Computed values

According to DD-RSH-CAM, S<sub>N</sub> in monoclinic ordered In<sub>0.125</sub>Al<sub>0.875</sub>N (Cm, monoclinic) (alloy with ordered site occupancy, 2a crystallographic site with 4 adjacent aluminum atoms, 1.94 Å away on average) has a distance from the S atom to its nearest neighbour, Al (charge +1) of 2.26 Å and a displacement of the S atom from the lattice site (charge +1) of 0.07 Å.

At the HSE06 level, S<sub>O</sub> in YAG (yttrium aluminium garnet) shows a distance from the S atom to its nearest neighbour, Al (charge 0) of 2.12 Å and a displacement of the S atom from the lattice site (charge 0) of 0.23 Å.